{"formula": "a Si vacancy near the interface of HfSiO4 on Si(001)", "case": "8.6 Å into the Si from interface 1, the upper (001) face of Si against HfSiO4, at a site bonded to 4 Si", "xc": "HSE06", "remark": "one site in one model", "M_tot (spin) for charge state -2 [μB]": 0.00, "nearest Si–Si spacing across the vacancy for q = -2 [Å]": 2.60}
{"formula": "V_Si near the SiO2/4H-SiC(1-100) interface", "case": "distance to interface 2: 3.8 Å, within 4H-SiC, site coordination: 4 C", "xc": "HSE06", "remark": "one site in one model", "M_tot (spin) for charge state -2 [μB]": 2, "nearest C–C spacing across the vacancy for q = -2 [Å]": 3.33, "Hirshfeld spin population of the most spin-polarized atom, C, charge state -2 [μB]": 0.51}